Computed values

Compound & Space group & Functional & Bulk modulus B$_{0}$ [GPa] \\
\hline
Mg4Zr4Pd7Pt & Cm & SevenNet-l3i5 (machine-learned potential) & 113 \\